compound & space group & case & method & remark & core-level Bi 4f binding-energy shift (relative to Bi on Ge's site at charge +1) [eV] \\
\hline
diamond-cubic Ge & Fd-3m & Bi on Ge's site next to S on Ge's site, at the measured lattice, charge -1, atom: Bi with 4 Ge at 2.71 to 3.17 Å and 1 S at 3.19 Å, part of the defect & PBEsol ΔSCF on r2SCAN geometries & such values missed their lab check, which had only other elements; one k-point can split like atoms by about 0.3 eV; the frozen core may make Bi's shifts too large; less sure, as charge may have moved towards the hole & -0.89 \\